DFT results

crystal & symmetry & system & theory & remark & surface energy σ [J/m2] \\
\hline
CuGa$_2$AsSe$_2$(010) & Cmc2$_1$ & 3.4 Å film & r2SCAN meta-GGA & - & 0.31 \\
FeNiCu$_2$(110) & P4mm & 5.3 Å film & DFT (PBEsol) & - & 2.21 \\
TaVSi(001) & Pnma & 15.7 Å film & HSE06 hybrid DFT & doubtful: it includes the strain energy of another functional's geometry & 3.18 \\
Ca$_2$ScBiO$_6$(010) & P2$_1$/c & 8.6 Å film & r2SCAN meta-GGA & - & 1.35 \\
Ti$_6$Ni$_2$N(100) & C2/m & 20.1 Å film & r2SCAN meta-GGA & - & 2.58 \\
La$_3$Cu$_2$Zn$_7$(100) & C2/m & 8.8 Å film & DFT-LDA & doubtful: it includes the strain energy of another functional's geometry & 1.12 \\
BaCu$_2$Si(100) & Pmmn & 12.5 Å film & r2SCAN meta-GGA & - & 0.85 \\
TaFe2Pt & I-4m2 & (100) surface, 7.4 Å film & r2SCAN meta-GGA & doubtful: it includes the strain energy of another functional's geometry & 2.67 \\
RhBi2 & P-1 & (010) surface, 12.8 Å film & r2SCAN+SOC & doubtful: it includes the strain energy of another functional's geometry & 0.67 \\
Ir2Co & C2/m & (100) surface, 18.6 Å film & SOGGA & doubtful: it includes the strain energy of another functional's geometry & 3.54 \\
HfSnO$_4$(010) & P2/c & 11.5 Å film & r2SCAN+D3(BJ) & - & 1.83 \\
Ba$_2$AuP(11$\bar{2}$0) & R3m & 6.8 Å film & BEEF-vdW & doubtful: it includes the strain energy of another functional's geometry & 0.58 \\
ordered CoSn$_{0.5}$Ge$_{0.5}$(010) & P2$_1$/c & 9.4 Å film & DFT-LDA & doubtful: it includes the strain energy of another functional's geometry & 1.74 \\
RuRh$_3$(311) & Pm$\bar{3}$m & 9.1 Å film & r2SCAN meta-GGA & - & 2.82 \\
TaRuCu$_2$(100) & I4/mmm & 5.4 Å film & DFT (PBEsol) & - & 2.93 \\
ordered K$_{0.5}$Na$_{0.5}$CuTe(11$\bar{2}$0) & P$\bar{3}$m1 & 11.0 Å film & r2SCAN meta-GGA & - & 0.43 \\
TiNbGe(001) & I4/mmm & 14.2 Å film & r2SCAN meta-GGA & - & 1.58 \\
ordered Ga$_{0.5}$Al$_{0.5}$Sb(110) & I$\bar{4}$2d & 8.7 Å film & DFT (PBEsol) & - & 0.59 \\
BaCaCuO$_3$(100) & C2/m & 18.6 Å film & SevenNet-l3i5 (machine-learned potential) & - & 0.48 \\
MoFe2Al & Fm-3m & (110) surface, 4.1 Å film & DFT (PBEsol) & not the ground state & 2.55 \\
NiAl$_3$(001) & Pnma & 7.2 Å film & BEEF-vdW & doubtful: it includes the strain energy of another functional's geometry & 1.36 \\
CdSnGe$_2$O$_6$(010) & C2/c & 10.0 Å film & BLYP & doubtful: it includes the strain energy of another functional's geometry & 0.12 \\
delta′-Ti$_2$N(101) & - & 14.9 Å film & HISS & doubtful: it includes the strain energy of another functional's geometry & 2.76 \\
RuSbAs(010) & P2$_1$/c & 9.6 Å film & DFT-LDA & doubtful: it includes the strain energy of another functional's geometry & 1.53 \\
WC-type ZrSe(11$\bar{2}$0) & - & 15.9 Å film & MS-PBEl & doubtful: it includes the strain energy of another functional's geometry & 1.43 \\
Rh$_3$In(100) & I4/mmm & 3.9 Å film & r2SCAN+SOC & - & 1.85 \\
V$_2$Pd$_5$(110) & C2/c & 8.7 Å film & HSE06 hybrid DFT & doubtful: it includes the strain energy of another functional's geometry & 1.37 \\
MgZrZn$_2$(110) & Fm$\bar{3}$m & 20.7 Å film & PET-MAD-S 1.6 (machine-learned potential) & - & 1.27 \\
TiTaNbIr(110) & F$\bar{4}$3m & 6.7 Å film & r2SCAN+SOC & doubtful: it includes the strain energy of another functional's geometry & 2.60 \\
Ta$_5$Mo$_4$(100) & I4/mmm & 4.8 Å film & HSE06 hybrid DFT & doubtful: it includes the strain energy of another functional's geometry & 3.70 \\
CsAg$_3$Se$_2$(100) & C2/m & 15.2 Å film & r2SCAN+rVV10 & - & 0.59 \\
SrIr4Ga2Ge4 & I-42m & (001) surface, 8.9 Å film & DFT-LDA & doubtful: it includes the strain energy of another functional's geometry & 2.00 \\